(010)-oriented orthorhombic NiFeB2 surface in Pmc21, orthorhombic, slab thickness = 3.9 Å / DFT-PBE (remark: doubtful) / D(E) averaged from about 0.2 eV below to about 0.2 eV above EF 1.112 states/eV per atom
epsilon-SnCu3 in Pmmn, orthorhombic / DFT-PBEsol / D(E) averaged from about 0.2 eV below to about 0.2 eV above EF 0.268 states/eV per atom
(010)-oriented orthorhombic Al2Ni2CoTi surface in Amm2, orthorhombic, slab thickness = 8.1 Å / DFT-PBEsol / D(E) averaged from about 0.2 eV below to about 0.2 eV above EF 0.772 states/eV per atom
IrO2, thin film exposing the (100) face, ca. 9 Å thick / DFT-PBEsol / D(E) averaged from about 0.2 eV below to about 0.2 eV above EF 0.754 states/eV per atom
(0001)-oriented dhcp Cu surface, slab thickness = 4.2 Å / PBE+D3 / D(E) averaged from about 0.2 eV below to about 0.2 eV above EF 0.358 states/eV per atom
Au, thin film exposing the (110) face, thickness ≈ 9 Å, Cu substituted for the outermost Au / DFT (LDA) / D(E) averaged from about 0.2 eV below to about 0.2 eV above EF 0.325 states/eV per atom
(010)-oriented orthorhombic Ni3Pd2PtSi3 surface in Amm2, orthorhombic, slab thickness = 15.9 Å / DFT-PBEsol / D(E) averaged from about 0.2 eV below to about 0.2 eV above EF 0.299 states/eV per atom
tetragonal SnCuO2 in P4mm, tetragonal, two-dimensional structure, thickness of 3 layers / DFT (r2SCAN) / D(E) averaged from about 0.2 eV below to about 0.2 eV above EF 0.239 states/eV per atom
(10-11)-oriented rhombohedral NiPd surface in R-3m, rhombohedral, slab thickness = 4.6 Å / DFT (r2SCAN) / D(E) averaged from about 0.2 eV below to about 0.2 eV above EF 0.988 states/eV per atom / spin polarisation of the electronic states near the Fermi level -61.60 % / largest local spin magnetic moment μ_spin 1.068 μB
RuIr, (0001) film, about 9 Å thick ({0001} on the underlying hexagonal axes), with Co for the outermost Ir / DFT (LDA) / D(E) averaged from about 0.2 eV below to about 0.2 eV above EF 1.374 states/eV per atom / spin polarisation of the electronic states near the Fermi level -36.17 % / largest local spin magnetic moment μ_spin 1.425 μB
MnCoB4 in Pmm2 / DFT (LDA) / D(E) averaged from about 0.2 eV below to about 0.2 eV above EF 0.270 states/eV per atom
2H-NbS2 in P63/mmc, sheet, 4 layers / DFT (r2SCAN) / D(E) averaged from about 0.2 eV below to about 0.2 eV above EF 0.838 states/eV per atom
rock-salt TiN in Fm-3m, (110) surface, 9.0 Å film / DFT-PBEsol / D(E) averaged from about 0.2 eV below to about 0.2 eV above EF 0.396 states/eV per atom
(110)-oriented tetragonal TiTaC2 surface in P4/mmm, tetragonal, slab thickness = 6.6 Å / DFT-PBEsol / D(E) averaged from about 0.2 eV below to about 0.2 eV above EF 0.251 states/eV per atom
1T-TiSe2, two-dimensional structure, thickness 1 layer / DFT (LDA) / D(E) averaged from about 0.2 eV below to about 0.2 eV above EF 0.319 states/eV per atom
Au2Y3, thin film exposing the (100) face, ca. 8 Å thick / DFT-PBE / D(E) averaged from about 0.2 eV below to about 0.2 eV above EF 1.169 states/eV per atom